First-principles data

* (101) face of alpha-cristobalite SiO2 carrying 4.9 hydroxyls per square nanometre as single silanols, O atom (in C7H19HfN2O; bonded to C and Hf; accepting an H bond from O) of the adsorbed product of the step O-Hf(NEtMe)3* + MeOH → O-Hf(NEtMe)2(OMe)* + HNEtMe (earlier: Hf(NEtMe)4 binds at O-H and loses NEtMe as HNEtMe), coverage 0.61 × 10¹⁴ cm⁻²: HSE06 ΔSCF on r2SCAN+rVV10 geometries (remark: its lab check passed, but had no case like this; the product may have lower forms) O 1s core ionization energy (relative to the vacuum level of the surface with no adsorbate, calibrated using one experimental peak) 536.78 eV, O 1s binding energy shift relative to the substrate peak -1.18 eV
* interstitial C at the interfaces of SiO2 with both polar surfaces of 4H-SiC, 2.1 Å into the amorphous SiO2 from interface 1, the Si face, (0001), of 4H-SiC against SiO2, bonded to 1 O at charge +2, bonded to 1 H + 1 O + 1 Si at charge -1, Fermi level at the VBM of 4H-SiC, against graphite: DFT-r2SCAN (remark: one site in one model; the defect moves or rebonds away from this site; not checked against measurements) formation energy (q = 0) 2.78 eV, formation energy (q = -1) 5.87 eV
* gas-phase ion-pair formation e⁻ + nOctSH → CH3CH2CH2CH2CH2CH2CH2⁺ (rearranged) + CH2SH⁻ + e⁻, parent molecule: 1-octanethiol: CCSD(T)//ωB97X-D3(BJ) (remark: not checked against measurements) thermochemical threshold at 0 K 9.86 eV
* F2 adsorbed on bare Ge(100), with buckled dimers (p(2×2)), coverage 0.78 per nm², reacted: split into 2 × F (on Ge), 1 F-F bond opened: r2SCAN+rVV10 nonlocal correlation contribution to the adsorption energy (dispersion) -0.07 eV
* pristine RuAl (110) facet, Cl atom (bonded to Al, and to Ru of the surface; one of 2 alike) of intact adsorbed AlMeCl2, coverage 1.00 × 10¹⁴ cm⁻²: RPBE ΔSCF on r2SCAN+rVV10 geometries (remark: its lab check passed, but had no case like this; at best metastable, as a reacted form is lower) Cl 2p3/2 BE (vs. EF, one-point calibration to experiment) 198.79 eV
* amorphous In-Zn oxide (In:Zn = 1:3), Zn atom (bonded to 5 O; 2.44 Å from the defect) at interstitial H (charge +1; as a hydroxyl; nearest metals Zn at 2.4 Å, Zn at 2.4 Å, Zn at 2.4 Å, In at 2.5 Å and In at 2.7 Å): LAK on r2SCAN geometries (remark: such values missed their lab check; a learned potential made the glass) ⁶⁷Zn NQCC (C_Q) 12.0 MHz
* Ge–Ge bond cleavage by water in the Ge cluster model Ge(GeH3)2F-GeH3 in the aqueous phase, in pure water, 3 extra waters treated explicitly, direct reaction without adduct formation, not the most favorable pathway found: PBE0-D3(BJ)/SMD//B3LYP-D4 (remark: this method missed its lab check; ωB97M-V's barriers for Ge and SiGe are far above those from measured etch rates) largest free energy barrier at 25 °C measured from the reactants or any preceding minimum 149.4 kJ mol⁻¹
* intergranular diffusion of S along the Σ5 (210)[001] symmetrical tilt boundary in fcc Ag: DFT-PBEsol (remark: the same calculation in r2SCAN missed its lab check) Em(S_i) along [1-20], interstitial or interstitialcy 0.44 eV
* gaseous Ru(allyl)I, name: (allyl)iodoruthenium: ωB97M-V//ωB97X-D3(BJ) spin multiplicity of the lowest electronic state 3
* the aqueous cleavage of the Si-Si bond of SiH(GeH3)(SiH3)-SiH3 (a cluster model of SiGe) by F⁻, 3 further explicit waters, etchant at 1 mol/L, associative path: ωB97M-V/SMD//B3LYP-D4 (remark: this method missed its lab check) contribution of the gas-phase electronic energy to Δ‡G at T = 25 °C -27.8 kJ mol⁻¹, continuum solvation component of the Gibbs free energy barrier at 25 °C 85.1 kJ mol⁻¹, ΔZPE‡ at 25 °C -3.7 kJ mol⁻¹, thermal enthalpy term in the activation free energy at 25 °C -2.4 kJ mol⁻¹, activation entropy term −TΔS‡ at 25 °C 59.6 kJ mol⁻¹
* corundum (aluminum(III) oxide), pair made of an oxygen vacancy defect and carbon substituting for oxygen, lowest-energy configuration for each charge state: DD-r2SCAN (remark: not checked against measurements) relaxation volume of the defect with charge +2, electron chemical potential at the VBM 4.3 Å³, defect relaxation volume in charge state +2 at EF = E_CBM 20.4 Å³, linear strain dependence of the formation energy under in-plane biaxial tension on (001), defect charge +2, Fermi level pinned at the valence band edge -57 meV/%, lowest slope of formation energy vs. tensile strain among defect orientations, uniaxial stress along [100], charge +2, Fermi level at the valence band maximum -91 meV/%, strain coefficient of the formation energy (tension positive) for uniaxial loading along [100] with free lateral relaxation, most positive over orientations, charge +2, Fermi level at EV 34 meV/%
* Be-substituted wurtzite ZnO (8.33% cation-site substitution), (0001)-oriented film at -3% biaxial strain, single Zn44Be4O48 special quasirandom structure, monodomain: DFT-PBEsol (remark: not checked against measurements) C11 219 GPa, C12 136 GPa, C13 124 GPa, C33 286 GPa, C44 34 GPa